According to RPBE ΔSCF on r2SCAN+rVV10 geometries, a surface Mo atom (bonded to 10 Mo, and to N of the adsorbate; 0.1 Å above the adsorbate-free surface's top heavy atom) beside intact adsorbed SiH3(NEt2) on clean Mo(110) (surface coverage 0.89 nm⁻²) (remark: its lab check passed, but had no case like this; at best metastable, as a reacted form is lower) has a Mo 3d5/2 binding energy (referenced to the Fermi level, calibrated to one measured line) of 227.81 eV and a Mo 3d5/2 core-level shift with respect to the substrate line of -0.08 eV.